Q: What does rev-vdW-DF2 give for solid Zr(iPr-amd)2Cl2 (molecular solid, P21/c, 8 f.u. per primitive cell)?
A: The mean Zr-Cl bond length is 2.448 Å, the mean Zr-N bond length is 2.223 Å, the shortest intermolecular H-H contact is 1.95 Å, the shortest intermolecular Cl-H contact is 2.59 Å and the shortest intermolecular C-H contact is 2.60 Å.